At the r2SCAN+U level, cubic Tl₂CaNiF₆ (space group Fm3̄m) shows a modulus of the Ni atomic spin moment with SO coupling of 1.76 Bohr magnetons.